Calculated properties

## amorphous HfO2 with 6.7 OH per nm², then with OH replaced by F at 1.7 per nm², recoil ejection of HfF from the surface, kick along the outward normal to the group HfF as a whole, which has 5 Hf-O bonds to the surface and whose Hf lies 3.22 Å below the highest atom, 1.19 nm² cell at 0 K, one trajectory after a recoil of 17.91 eV, the departing fragment being the kicked atoms with any ligands that hung on them, less any that have broken away
r2SCAN molecular dynamics results
remark: may be off, as the trajectory didn't conserve energy well; a learned potential made the glass
F_restore on the departing fragment, t = 13.3 fs: 5.74 eV/Å
F_restore on the departing fragment, t = 26.8 fs: 6.97 eV/Å
F_restore on the departing fragment, t = 41.8 fs: 5.87 eV/Å
F_restore on the departing fragment, t = 58.3 fs: 2.56 eV/Å
F_restore on the departing fragment, t = 77.8 fs: 5.03 eV/Å
F_restore on the departing fragment, t = 101.8 fs: 2.86 eV/Å